Task: estimate the r2SCAN meta-GGA result for Sn substituting for Se in rock-salt MgSe (Fm-3m) (1 in 27).
Answer: total spin magnetic moment of the cell 2 μ_B and highest spin moment of any atom 0.631 μ_B

Q: What does DFT (PBEsol) give for neutral Iᵢ in Cr1 Cs2 I6 Li1 (P3̄m1, No. 164) (30-atom cell)?
A: The total spin magnetic moment of the cell is 10 μ_B and the highest spin moment of any atom is 3.067 μ_B.